Computed values

## gaseous GaH2(OMe), name: dihydrido(methoxo)gallium
binary-encounter-Bethe (BEB) theory on G0W0 levels//ωB97X-D3(BJ) results
remark: this method missed its lab check
peak total electron-impact ionization cross section: 8.75 Å²

## Mn at the coincidence interface of Rh(111) with N-terminated TiN(111), one solute atom per 1.00 nm², matched at 16:13 surface cells, rotated by 13.9°, TiN strained by -0.4% and -0.4%
PBEsol results
remark: not checked against measurements; an idealized interface, with no sites tried inside the TiN
segregation energy from a substitutional site in bulk Rh (negative if bound) (most stable site): -0.53 eV

## the reaction N2O* → N2* + O* on Ru(0001) precovered with 9.8 O per nm², 1.02 nm² cell
rev-vdW-DF2 results
remark: the barrier may be too high, as the path starts above the reactants' lowest state
N-O distance in the transition state (breaking bond): 1.48 Å
magnitude of the transition state's imaginary frequency (rigid slab): 412 cm-1
net Bader charge on the adsorbate in the transition state: -0.68 e
zero-point correction to the forward barrier: -0.09 eV

## amorphous multicomponent oxide with In, Ga and Zn cations in a mole ratio of 2:3:1, O atom (bonded to 1 In and 2 Ga; 3.59 Å from the defect) at an O vacancy holding one H (charge +1; as H on metal; the missing O was bonded to 1 In and 2 Ga; nearest metals Ga at 1.8 Å, In at 2.2 Å, Ga at 2.5 Å, Ga at 3.4 Å and Ga at 3.8 Å)
HSE06 on r²SCAN geometries results
remark: such values missed their lab check; a learned potential made the glass
quadrupole coupling C_Q of ¹⁷O: 5.03 MHz

## the gas-phase ligand exchange BBr3 + GeH4 → BHBr2 + GeH3Br
CCSD(T)//ωB97X-D3(BJ) results
remark: not checked against measurements
reaction enthalpy at 298 K: -8.6 kJ/mol

## InGaZnO4 (P2/m, monoclinic), (W_In + Mg_Zn) complex, Ga and Zn ordered in rows, charge +2, spin 1/2, on the In site with 6 O at a mean 2.19 Å, about C1 symmetry, nucleus: Ga with 5 O at 1.85 to 2.11 Å, 3.63 Å from the atom with the most spin
r²SCAN on HSE06 geometries results
remark: sensitive to the k-mesh; the isotropic part lacks core polarization; in a test radical the isotropic part was over 25% off the all-electron value
isotropic ⁶⁹Ga hyperfine coupling a: 31.9 MHz
axial ⁶⁹Ga hyperfine coupling b (A∥ = a + 2b): 1.44 MHz

## non-crystalline Ga-Zn oxide of metal composition Ga:Zn = 2:1, 10 O atoms (those within 4 Å of the defect) at interstitial H (charge -1; as H on metal; nearest metals Ga at 1.5 Å, Ga at 2.5 Å, Ga at 2.8 Å, Ga at 3.0 Å and Ga at 3.1 Å)
r2SCAN results
remark: not checked against measurements; a learned potential made the glass; usually not the lowest form at this charge; without the cell's charged background, about 0.2 eV higher per unit of positive charge
mean initial-state O 1s binding-energy shift (relative to the same atoms without the defect): 0.03 eV

## the reactant complex of the gas-phase protolysis Cu(dmap)2 + HN(CH3)2 → Cu(N(CH3)2)(dmap) + Hdmap, doublet; Hdmap: 1-dimethylamino-2-propanol, dmap: 1-dimethylamino-2-propoxide
r²SCAN-D4//ωB97X-D3(BJ) results
remark: not checked against measurements
enthalpy at 298 K relative to the separated reactants: -29.4 kJ/mol